Computed values

monoclinic ZrO<sub>2</sub>, substitutional N impurity at the O site, charge 0, spin 1/2, on the O site with 3 Zr at a mean 2.09 Å, about C1 symmetry, nucleus: Zr with 6 O at 2.04 to 2.27 Å and 1 N at 2.20 Å, 2.2 Å from the atom with the most spin / PBEsol on HSE06 geometries (remark: this charge is never the stable one; the isotropic part is numerically unsure by about 3 MHz; the isotropic part lacks core polarization) / a<sub>iso</sub>(⁹¹Zr) 7.71 MHz
bare, unpassivated (110) NiAl, Br atom (bonded to 2 Ni and Al of the surface) of reacted SiBr4 (split into Br3Si (on Al and Ni) and Br (on Al and Ni)), coverage 1.08 × 10¹⁴ cm⁻² / r²SCAN ΔSCF on r²SCAN+rVV10 geometries (remark: its lab check passed, but had no case like this; other products may be lower) / Br 3d5/2 XPS peak position on a Fermi-referenced binding-energy scale calibrated with one measured line 69.28 eV
polar orthorhombic (Pca21) Hf0.5Zr0.5O2 with Gd on 6.25% of the cation sites and compensating vacancies on 1.56% of the O sites, (001) film at 0% biaxial strain, one quasi-random Hf15Zr15Gd2O63 cell, single domain, axis 1 the long one and 3 along the polarization as counted from fluorite / r²SCAN+rVV10 (remark: not checked against measurements) / piezoelectric stress coefficient e<sub>33</sub> -1.51 C m⁻² / piezoelectric stress coefficient e<sub>31</sub> -1.37 C m⁻² / piezoelectric stress coefficient e<sub>32</sub> -1.63 C m⁻² / piezoelectric stress coefficient e<sub>15</sub> -0.20 C m⁻² / piezoelectric stress coefficient e<sub>24</sub> 0.65 C m⁻²
am-Ga<sub>2</sub>O<sub>3</sub>, O atom (bonded to 3 Ga; 3.90 Å from the defect) at interstitial H (charge -1; as H on metal; nearest metals Ga at 1.6 Å, Ga at 2.1 Å, Ga at 2.8 Å, Ga at 2.8 Å and Ga at 3.5 Å) / LAK on r²SCAN geometries (remark: such values missed their lab check; a learned potential made the glass; usually not the lowest form at this charge) / C_Q (e²qQ/h) of ¹⁷O 4.37 MHz
InGaZnO<sub>4</sub> in a low-density amorphous state at 5.53 g/cm³, H atom (of a hydroxyl; nearest O at 0.964 and 2.50 Å; its O has In at 2.15 Å (which has 6 O), In at 2.19 Å (6 O), In at 2.48 Å (6 O)) at interstitial H (charge +1; as a hydroxyl; nearest metals In at 2.6 Å, Zn at 2.7 Å, In at 2.8 Å, Ga at 3.0 Å and In at 3.1 Å) / HSE06 on r²SCAN geometries (remark: such values missed their lab check, which had only other elements; a learned potential made the glass) / nuclear quadrupole coupling constant C_Q of ²H 0.310 MHz / quadrupolar asymmetry 0.03
hydrogen interstitial defect in a-In-Zn-O, In/Zn = 2/1 / HSE06 (relaxed in HSE06) (remark: a learned potential made the glass; not checked against measurements; the RPA puts such levels lower in energy) / sample-to-sample spread (1σ) in the +1/-1 transition level, with each charge at its most stable site and only the hydride form at charge -1 0.11 eV
TaC (Fm-3m, no. 225), boron atoms randomly occupying carbon lattice sites, 24% of C sites, equivalent to 12.0 per 100 total lattice sites / PBEsol / typical B–B nearest-neighbor distance 3.16 Å / typical interatomic distance from boron to the closest carbon atom 3.15 Å / typical interatomic distance from boron to the closest tantalum atom 2.24 Å / typical C–C nearest-neighbor distance 3.14 Å / typical interatomic distance from carbon to the closest tantalum atom 2.22 Å / typical Ta–Ta nearest-neighbor distance 3.13 Å
MoO<sub>2</sub>Br<sub>2</sub> on Si-precovered Mo(110) (10.7 Si/nm²), 1.12 nm² of surface per periodic cell / rev-vdW-DF2 (remark: this method missed its lab check on clean surfaces; an adsorbed state may be short-lived) / ΔE<sub>ads</sub> (negative for stable adsorption) -2.38 eV
aqueous [Mn(C6H4O2)(H2O)4], octahedral, sextet, ligand bound by 2 phenolic O; ligand, in any protonation state: catecholate / ωB97M-V/SMD//B3LYP-D4 with 12 explicit outer waters / net IAO charge on the outer-sphere waters 0.02 e
Si(OH)<sub>3</sub>–AsH<sub>2</sub> molecule in water, bond at the dash intact, prior to any attack / ωB97M-V/SMD//B3LYP-D4 / Wiberg bond order (WBO) of the silicon–arsenic bond to the leaving group 0.91 / IAO atomic charge at the Si centre 1.63 e / IAO atomic charge on the departing As atom -0.13 e / highest occupied molecular orbital (HOMO) energy -9.223 eV / LUMO energy (may be a diffuse state) 0.701 eV
HfZrO4 (P-1), Na on Hf's site, an ordered alloy, with the pure elements as reservoirs / HSE06 (remark: a hybrid suits this metal reservoir poorly; not checked against measurements) / defect formation energy at mid-gap 8.03 eV / preferred defect charge q with the electron chemical potential at mid-gap -3 e / E<sub>f</sub>(q = +1, E<sub>F</sub> = E<sub>VBM</sub>) 10.63 eV / E<sub>f</sub>(q = 0, E<sub>F</sub> = E<sub>VBM</sub>) 11.41 eV / E<sub>f</sub>(q = -1, E<sub>F</sub> = E<sub>VBM</sub>) 12.88 eV / E<sub>f</sub>(q = -3, E<sub>F</sub> = E<sub>VBM</sub>) 16.20 eV
α-cristobalite SiO<sub>2</sub>(101) surface with 4.9 single silanol groups per nm², O atom (in C6H20Hf2N3O3; bonded to H and 2 Hf) of the adsorbed product of the step Hf-O-H* + Hf(NMe2)4 → Hf-O-Hf(NMe2)3* + HNMe2 (earlier: HfCl4 binds at O-H and loses Cl as HCl, then H2O replaces the grafted group's Cl with OH, releasing HCl (three times)), coverage 0.61 × 10¹⁴ cm⁻² / r²SCAN ΔSCF on r²SCAN+rVV10 geometries (remark: its lab check passed, but had no case like this; the product may have lower forms) / O 1s XPS binding energy referred to the vacuum level of the surface before adsorption and calibrated to a single measured peak 537.76 eV / O 1s core-level shift with respect to the substrate line -0.21 eV / O 1s initial-state shift vs. the substrate line 0.00 eV / final-state (screening) contribution to the O 1s binding energy shift from the substrate line -0.21 eV